DFT results

crystal; symmetry; case; theory; remark; result; expt.
Nb4W3Al; Pmmm; -; DFT-HSE06; -; formation energy from the elements -0.12 eV atom⁻¹; -
Ca3Zn2P4; C2/m; -; DFT-r2SCAN; -; formation energy from the elements -1.02 eV atom⁻¹; -
Hf2Sn3S10; P-3m1; [11-20]–[0001] shear strain: +1.8%; DFT-r2SCAN; -; theoretical band gap 1.41 eV; -
MgCu2SiTe3Se; Cm; -; DFT-r2SCAN; doubtful; electron band mass 0.35 m_e; -
Y3PtAl3Sn2; P-62m; at the lattice parameters of Y3CoAl3Sn2; DFT-PBEsol; -; electron-phonon resistivity at 300 K 54.5 μΩ·cm; -
Ba2LuAsO6; Fm-3m; -; MACE-MPA-0 (machine-learned potential); -; "polycrystalline longitudinal elastic wave velocity vl 5.942 km s⁻¹; transverse sound velocity vt of the polycrystalline aggregate 3.539 km s⁻¹; elastic Debye temperature θD 486.5 K"; -
Ta4Zr2C3; P31m; -; DFT-HSE06; -; lowest zone-centre optic mode frequency (negative when imaginary) 116.2 cm^-1; -
Ca6ZrSe2S6; Fm-3m; -; DFT-PBEsol; -; "lowest zone-centre optic mode frequency (negative when imaginary) 94.26 cm^-1; mean electronic dielectric constant ε∞ 5.505; directionally averaged long-wavelength refractive index 2.346; birefringence (ne − no) 0.000"; -
Co5Pd; P-3m1; -; DFT (LDA); -; "density of states within about 0.2 eV of the Fermi energy 1.160 states/eV per atom; near-EF spin polarization -70.63 %; largest on-site spin moment 1.698 Bohr magnetons"; -
Ti3Mo5; P4mm; -; DFT-PBEsol; -; electron-phonon resistivity at 300 K 31.4 μΩ·cm; -
Hf3SSe2Te3; P3m1; -4.5% biaxial strain in the (0001) plane; rVV10; -; "density of states within about 0.2 eV of the Fermi energy 0.290 states/eV per atom; strain energy 41.69 meV atom⁻¹; direction-averaged in-plane stress σip (positive for tension) -5.473 GPa"; -
ScNbMoGa; Cmm2; -; DFT-r2SCAN; -; "density of states within about 0.4 eV of the Fermi energy 0.657 states/eV per atom; highest phonon frequency at q = 0 for the cell used in the calculation 270.9 cm^-1"; -
ordered Sn0.5Ge0.5; Cm; at the lattice parameters of AlGe; DFT-PBEsol; -; "density of states within about 0.2 eV of the Fermi energy 0.447 states/eV per atom; Fermi-surface average of vF 11.03 10⁵ m/s"; -
InSnSb; P3m1; +1.5% [0001] uniaxial strain; DFT-PBEsol; -; lowest zone-centre optic mode frequency (negative when imaginary) 84.09 cm^-1; -
Ca3AgAl3Sn2; P-62m; -; DFT-HSE06; -; density of states within about 0.2 eV of the Fermi energy 0.188 states/eV per atom; -
Sc4Nb4Sn3Ge; I4mm; -; HISS+SOC; -; theoretical band gap 0.00 eV; -
PtPdIn; C2/m; +1.8% shear strain between [010] and [001]; PET-OMAD-S (machine-learned potential); -; lowest zone-centre optic mode frequency (negative when imaginary) 70.75 cm^-1; -
HfNiP; P-6m2; (0001) plane strained biaxially by +2.4%, remaining dimensions unchanged; DFT-r2SCAN; -; "density of states within about 0.2 eV of the Fermi energy 0.540 states/eV per atom; Fermi-surface average of vF 4.206 10⁵ m/s; strain energy 25.51 meV atom⁻¹; direction-averaged in-plane stress σip (positive for tension) 11.16 GPa"; -
AgCaYF6; P3; -; HISS; doubtful; reciprocal of the direction-averaged inverse hole effective mass 6.245 m_e; -
LuBiO2I2; P4mm; -; rVV10; -; "C13 16.76 GPa; C33 36.04 GPa; C44 11.97 GPa; ν (Hill average) 0.260"; -
Mg2TaO3; C2/m; -; optB88-vdW; doubtful: it includes the strain energy of another functional's geometry; formation energy from the elements -2.33 eV atom⁻¹; -
ordered CaGe0.5Si0.5; Amm2; -; r2SCAN-L; -; formation energy from the elements -0.64 eV atom⁻¹; -
ordered ZnS0.5Te0.5; R3m; [0001]–[1-100] shear strain: +5.4%; DD-r2SCANH; -; theoretical smallest valence-to-conduction band gap at the same k-point 1.543 eV; -
Sn2HfGeAs4; Cm; -; DFT-PBEsol; -; formation energy from the elements 0.04 eV atom⁻¹; -
YTiSb; P4/nmm; -; optB88-vdW; -; formation energy from the elements -0.76 eV atom⁻¹; -
Ba2CuO2F; R-3m; under biaxial strain of -1% in the (0001) plane; vdW-DF-cx; -; mean atomic volume 21.4 Å³ per atom; -
MnGa; Cmcm; -; HISS; -; total magnetic moment per atom 2.08 μ_B/atom; -
TaNbInC; P-3m1; -; MACE-MPA-0 (machine-learned potential); without LO-TO splitting; highest optical phonon frequency at Γ 550 cm^-1; -
Pb4CdSTe4; R3m; -; DFT-HSE06; without LO-TO splitting; highest optical phonon frequency at Γ 191 cm^-1; -
CoNi2Ga3; P4/mmm; -; DFT-r2SCAN; -; formation energy from the elements -0.29 eV atom⁻¹; -
ZnO2; Pa-3; -; DFT-PBEsol; -; formation energy from the elements -0.80 eV atom⁻¹; formation enthalpy = -1.04 eV/atom
ZrCuIn; P6_3/mmc; -; HISS; -; density of states within about 0.2 eV of the Fermi energy 0.227 states/eV per atom; -